Computed values

Q: What does r2SCAN+rVV10 give for monoclinic Rb2Ag2CaBr6 (C2/m)?
A: The effective mass of electrons at an angle of 5° to the normal of the ab plane is 0.51 m_e and the electron effective mass perpendicular to that direction is 0.37 m_e.

Task: estimate the r2SCAN+rVV10 result for monoclinic La4AuSe2S (P2/m).
Answer: 4p-projected electron count per Se site in the occupied bands 4.4, DOS-weighted average of E − EF over occupied Se 4p states -4.12 eV, 3p-projected electron count per S site in the occupied bands 4.5 and DOS-weighted average of E − EF over occupied S 3p states -4.35 eV